Within r2SCAN with semicore states, an O atom (bonded to 1 In, 1 Ga and 2 Zn at 1.85 to 2.36 Å) in non-crystalline InGaZnO₄ (quenched, defect-free, sample ID 4) (remark: such values missed their lab check; a learned potential made the glass) is found to have a quadrupole coupling C_Q of ¹⁷O of -3.25 MHz.
The Ge–F complex (Ge(Si)–Fᵢ) in α-quartz SiO₂ (charge 0, spin 1/2, about C1 symmetry, nucleus: O with 2 Si at 1.61 Å, 2.75 Å from the atom with the most spin) was studied in HSE06 (remark: HSE06, which gave the structure, may spread the hole too far), where its principal ¹⁷O hyperfine value (smallest in size) equals -3.39 MHz, its principal ¹⁷O hyperfine value (middle in size) equals -3.46 MHz, its principal ¹⁷O hyperfine value (largest in size) equals -11.7 MHz and its core-polarization part of the isotropic ¹⁷O hyperfine coupling equals 1.93 MHz.